We ran rev-vdW-DF2 on Ir(Me-amd)(CO)2 adsorbed on Ir(111) precovered with 6.2 CH3 per nm² (1.61 nm² cell, Me-amd: N,N'-dimethylacetamidinate) and found that its shortest adsorbate-surface Ir-Ir bond length is 2.60 Å, its d$_{min}$(C–Ir), adsorbate C to surface Ir is 1.95 Å, its d$_{max}$(Ir-N) within the adsorbate is 2.18 Å, its d$_{max}$(C-N) within the adsorbate is 1.45 Å, its internal C-C bond length of the adsorbate is 1.49 Å and its d$_{max}$(Ir-C) within the adsorbate is 2.08 Å.